Compound	Symmetry	Case	Theory	Result
Sr₂Cu₃Al₆	-	slab cut parallel to the (101̄0) plane, roughly 13 angstroms thick, using the ordered phase's crystallographic axes	HSE	computed band gap 0.00 eV
monoclinic ordered Cs₀.₅Rb₁.₅CuAs	Pm	neutral Cs_Rb (next to 4 As, 2 Cs, 4 Cu and 4 Rb), 32-atom cell, chemical potentials of the pure elements	GGA-PBEsol	formation energy E_f -0.08 eV